First-principles data

Ag2O3 (No. 43) by PBEsol → calculated maximum gap around the Fermi energy 0.415 eV, calculated HOMO-LUMO energy gap ΔE_HL 0.415 eV